First-principles data

Crystal; Space group; Case; Functional; Result
ScRhCu2; P4/mmm; neutral Rh-on-Cu antisite defect (Rh_{Cu}), 32-atom supercell, referenced to the pure elements; PET-OMAD-S (machine-learned potential); ΔE_f -0.76 eV
AuInTe2; I-42m; -; r2SCAN meta-GGA; average volume per atom 34.9 Å3/atom
RbCrSe2; P-3m1; (11-20) surface, 5.7 Å film; PBEsol+DMFT; "largest local d moment surviving at long times in the paramagnet 3.340 μB; maximum instantaneous local moment of a d shell 3.567 μB"
Sr2BN2F; Pnma; S substituting for N (6-fold site), 1 in 16; DFT (PBEsol); calculated E_LUMO − E_HOMO 0.569 eV